HSE06 predicts that a Cu atom occupying a Zr lattice site (Cu_Zr) in monoclinic ZrO2 (charge 0, spin 1/2, about C1 symmetry, nucleus: Zr with 7 O at 2.04 to 2.27 Å, 4.74 Å from the atom with the most spin) (remark: hardly checked against measurements for such a metal; the isotropic part lacks core polarization) has an axial ⁹¹Zr hyperfine coupling b (A∥ = a + 2b) of -0.66 MHz. r2SCAN on HSE06 geometries gives a F–vacancy defect pair (F_O–V_O) in HfZrO4 (Pc) (polar orthorhombic phase, Hf and Zr in alternate (001) planes, charge 0, spin 1/2, on the O site with 2 Hf and 1 Zr at a mean 2.11 Å and the O site with 2 Hf and 2 Zr at a mean 2.19 Å, about C1 symmetry, nucleus: Zr with 6 O at 2.07 to 2.25 Å, with the most spin) (remark: hardly checked against measurements for such a metal; the orbital term is left out, and may be large; the isotropic part lacks core polarization; in a test radical the isotropic part was over 25% off the all-electron value) an axial ⁹¹Zr hyperfine coupling b (A∥ = a + 2b) of -8.54 MHz.